{"formula": "(Ca, Hf)-codoped w-AlN with Ca on 8.33% and Hf on 8.33% of cation sites", "case": "(0001) thin film under -2% biaxial strain, one quasirandom Al40Ca4Hf4N48 supercell", "xc": "r²SCAN+rVV10", "average Born dynamical charge of Al transverse to the c axis [e]": 2.56, "average Born effective charge of Al along the c axis [e]": 2.70, "average Born dynamical charge of Ca transverse to the c axis [e]": 2.20, "average Born effective charge of Ca along the c axis [e]": 2.32, "average Born dynamical charge of Hf transverse to the c axis [e]": 3.60, "average Born effective charge of Hf along the c axis [e]": 3.98}
{"formula": "C in fcc Cu at the Σ = 11 symmetric tilt boundary, GB plane (113), rotation axis [1-10]", "case": "one segregated atom for every 0.85 nm² of boundary", "xc": "PBEsol", "remark": "only its sign in r2SCAN was checked against measurements", "Δ(2γ_int) per solute atom in the Rice-Wang model, solute at its most stable site on either fracture surface (negative = embrittling) [eV]": 0.00}
{"formula": "amorphous indium gallium zinc oxide with an atomic ratio of In:Ga:Zn = 3:2:1", "case": "In atom (neighbours O at 2.03, 2.06, 2.14 and 2.17 Å; nearest metal In at 3.16 Å; 2.7 Å from the defect) at an O vacancy (charge +1; the missing O was bonded to 2 In, 1 Ga and 1 Zn; nearest metals Ga at 2.0 Å, Zn at 2.5 Å, In at 2.7 Å, In at 3.1 Å and In at 3.6 Å)", "xc": "LAK on r²SCAN geometries", "remark": "a learned potential made the glass; it may ionize in a larger cell; this form is never the stable one in HSE06", "local s spin magnetization inside the PAW sphere [electrons]": 0.004, "spin-up minus spin-down p occupancy of the atom's PAW sphere [electrons]": 0.002, "on-site d spin population (PAW sphere) [electrons]": 0.003}
{"formula": "interstitial H near the interface of nitrided SiO2 on 4H-SiC(11-20)", "case": "5.5 Å into the amorphous SiO2 from interface 1, bonded to 1 O at charge +1, bonded to 1 Si at charge -1, Fermi level at the VBM of 4H-SiC, against H2 molecules", "xc": "HISS", "remark": "one site in one model; not checked against measurements", "defect formation energy in charge state 0 [eV]": 2.26}
{"formula": "vanadium disilicide", "sg": "P6_222, hexagonal", "case": "H_i migration, at the top of the highest barrier on the 3D diffusion pathway, 2 Si and 1 V neighboring H", "xc": "r²SCAN", "q_Bader(H) [e]": -0.86, "V_Bader(H) [Å^3]": 4.6}
{"formula": "4H-silicon carbide", "case": "O dopant on a C site paired with an O dopant on a C site (O_C–O_C), 4H polytype, charge +1, spin 1/2, on the hexagonal site of C and the hexagonal site of C, about C1 symmetry, nucleus: C with 4 Si at 1.85 to 1.90 Å, 4.93 Å from the atom with the most spin", "xc": "HSE06", "remark": "this charge is never the stable one", "A(¹³C) principal value (smallest in magnitude) [MHz]": 18.7, "¹³C hyperfine tensor eigenvalue with the second-largest absolute value [MHz]": 19.0, "¹³C hyperfine tensor eigenvalue with the largest absolute value [MHz]": 21.9, "core-polarization contribution to the ¹³C isotropic hyperfine coupling constant [MHz]": -0.42}
{"formula": "the reaction CH3CH(CH3)O* → CH3C(CH3)O* + H* on Rh(111)", "xc": "r²SCAN+rVV10//rev-vdW-DF2", "remark": "the same calculation in rev-vdW-DF2 missed its lab check; the slab's lower magnetic state isn't used", "forward barrier E_a,fwd, referenced to the adsorbed reactant [eV]": 0.58}
{"formula": "[VO2(H2O)4]⁺(aq) + C6H8O7(aq) ⇌ [VO(C6H7O7)(OH)(H2O)]⁺(aq) + 3 H2O", "case": "ligand, in any protonation state: citrate", "xc": "PBE0-D3(BJ)/SMD//B3LYP-D4 with 12 explicit outer waters", "remark": "not checked against measurements, and ωB97M-V/SMD's mean absolute error on binding constants is 1.8 log units", "logarithm of the equilibrium constant (log_10 K) at 25 °C": 4.1}
{"formula": "intermediate minimum on the reaction profile for B–O scission by HF2⁻ in the water-solvated B2O3 model cluster B(OH)2-OB(OH)2", "case": "3 further explicit waters, etchant at 1 mol/L, associative path; at this point: adduct", "xc": "B3LYP-D4/C-PCM", "B–O distance to the leaving group [angstrom]": 1.464, "interatomic distance between B and F in the new bond [angstrom]": 1.478, "angle between the newly bound group and the leaving group at the reaction center [degrees]": 108}
{"formula": "Σ9 (221)[1-10] symmetric tilt grain boundary in bcc Fe", "xc": "r²SCAN", "remark": "not checked against measurements", "Griffith work of fracture of the perfect crystal on the boundary planes [J/m2]": 5.30}
{"formula": "fluorinated rutile GeO2(110), with 5.6 terminal F and 5.6 bridging F per nm²", "case": "etch step *GeF2 + HCl(g) → *GeF2-Cl + H (on 1 O) (HCl splitting its H-Cl bond), at a site with one Ge that starts bonded to O at 1.84, O at 1.84, O at 1.86, O at 1.86, F at 1.92 and F at 1.92 Å, 1.07 nm² cell", "xc": "rev-vdW-DF2//r²SCAN+rVV10", "remark": "not checked against measurements; other bonds change too; sensitive to the slab's thickness; the product isn't quite the equation's", "energy change on forming the product from the separated reactants [eV]": 2.03}
{"formula": "the reaction CH2CH* → CH2* + CH* on Si/Ti-terminated C54-TiSi2(131) (axes a < b < c)", "xc": "rev-vdW-DF2", "C···C distance in the TS, breaking bond [angstrom]": 2.02, "magnitude of the TS imaginary frequency with the slab atoms held fixed [cm-1]": 427, "net charge on the adsorbate at the saddle point (Bader partitioning) [e]": -2.00, "ΔZPE‡ (forward) [eV]": -0.07}